First-principles data

compound & symmetry & case & method & result \\
\hline
tetragonal LaAuN & P4/nmm, tetragonal & - & TPSS & DOS within ~0.2 eV of EF 0.322 states/eV per atom \\
tetragonal HfAl2Si & I-4m2, tetragonal & - & DFT (r2SCAN) & DOS within ~0.2 eV of EF 0.229 states/eV per atom; average electron speed at the Fermi level 5.281 10⁵ m/s; direction-averaged ωp 3.475 eV; in-plane Drude plasma frequency 3.714 eV; direction-averaged ρλ 25.76 10⁻¹⁶ Ω m²; ρ0λ within the basal plane 23.23 10⁻¹⁶ Ω m² \\
rhombohedral B3Al2P4As & R3m, rhombohedral & - & AM05 & DOS within ~0.2 eV of EF 0.097 states/eV per atom \\
YInH6 & R-3m & - & hybrid DFT (HSE06) & DOS within ~0.2 eV of EF 0.080 states/eV per atom \\
hexagonal BaZrAs2 & P6_3/mmc, hexagonal & - & r²SCAN+SOC & DOS within ~0.2 eV of EF 0.154 states/eV per atom \\
trigonal BaLaAg2Sb2 & P-3m1, trigonal & - & WC & DOS within ~0.2 eV of EF 0.587 states/eV per atom \\
rhombohedral BaGeO & R-3m, rhombohedral & - & vdW-DF-cx & DOS within ~0.2 eV of EF 0.435 states/eV per atom \\
trigonal BaSrZn2SiGa & P3m1, trigonal & using the BaSrZn2SiSn cell parameters & DFT (PBEsol) & DOS within ~0.2 eV of EF 0.692 states/eV per atom; direction-averaged ρλ 21.84 10⁻¹⁶ Ω m²; ρ0λ within the basal plane 18.27 10⁻¹⁶ Ω m² \\